We ran r²SCAN+rVV10 on a single Ni adatom on Cu(110) under 1.5% of biaxial compression and found that its shortest adatom–Cu bond length at the global-minimum site is 2.30 angstrom, its height above the topmost atom of the clean surface at the most stable adsorption site is 1.05 angstrom, its Bader partial charge at the energetically preferred site is -0.09 e and its adatom local spin magnetic moment, magnitude, by Hirshfeld analysis at the energetically most favorable site is 0.26 μB.